Within r2SCAN meta-GGA, monoclinic Hf4Nb2Ga3C3 (C2/c) is found to have an average Bader volume per Hf atom of 13.5 Å^3, an average Bader volume per Nb atom of 14.0 Å^3, an average Bader volume per Ga atom of 21.9 Å^3 and an average Bader volume per C atom of 12.8 Å^3.

Y4MgAl12 (Im-3m) was studied in r2SCAN meta-GGA, where its average Bader volume per Y atom equals 16.7 Å^3, its average Bader volume per Mg atom equals 7.0 Å^3 and its average Bader volume per Al atom equals 22.1 Å^3.

V2Te2O9 (P21/c) was studied in r2SCAN meta-GGA, where its average Bader volume per V atom equals 6.9 Å^3, its average Bader volume per Te atom equals 16.8 Å^3 and its average Bader volume per O atom equals 14.1 Å^3.

Within r2SCAN meta-GGA, RhCu5Au6 (Immm) is found to have an average Bader volume per Rh atom of 15.2 Å^3, an average Bader volume per Cu atom of 10.9 Å^3 and an average Bader volume per Au atom of 17.8 Å^3.

cubic Be3Mn4Ge3O12Se (P-43n) was studied in r2SCAN+U, where its average Bader volume per Be atom equals 1.4 Å^3, its average Bader volume per Mn atom equals 13.2 Å^3, its average Bader volume per Ge atom equals 7.9 Å^3, its average Bader volume per O atom equals 15.7 Å^3 and its average Bader volume per Se atom equals 39.9 Å^3.

LaHP2O7·3H2O (Aea2) was studied in r2SCAN+rVV10, where its average Bader volume per La atom equals 17.4 Å^3, its average Bader volume per H atom equals 1.9 Å^3, its average Bader volume per P atom equals 2.8 Å^3 and its average Bader volume per O atom equals 16.5 Å^3.

Within r2SCAN+rVV10, orthorhombic MgTlBi (Pnma) is found to have an average Bader volume per Mg atom of 8.4 Å^3, an average Bader volume per Tl atom of 31.7 Å^3 and an average Bader volume per Bi atom of 48.6 Å^3.

tetragonal AcRuAsH (P4/nmm) was studied in r2SCAN meta-GGA, where its average Bader volume per Ac atom equals 24.5 Å^3, its average Bader volume per Ru atom equals 17.8 Å^3, its average Bader volume per As atom equals 21.7 Å^3 and its average Bader volume per H atom equals 10.3 Å^3.

Sc3AuGa5 (P-62m) was studied in r2SCAN meta-GGA, where its average Bader volume per Sc atom equals 12.0 Å^3, its average Bader volume per Au atom equals 24.7 Å^3 and its average Bader volume per Ga atom equals 19.8 Å^3.

orthorhombic Ti5WRu6 (Immm) was studied in r2SCAN meta-GGA, where its average Bader volume per Ti atom equals 9.1 Å^3, its average Bader volume per W atom equals 15.1 Å^3 and its average Bader volume per Ru atom equals 18.9 Å^3.

tetragonal HfNbNi14 (P4/mmm) was studied in r2SCAN meta-GGA, where its average Bader volume per Hf atom equals 11.6 Å^3, its average Bader volume per Nb atom equals 12.2 Å^3 and its average Bader volume per Ni atom equals 11.4 Å^3.

tetragonal HfCo5Al4 (P4/mmm) was studied in r2SCAN meta-GGA, where its average Bader volume per Hf atom equals 12.8 Å^3, its average Bader volume per Co atom equals 17.6 Å^3 and its average Bader volume per Al atom equals 5.7 Å^3.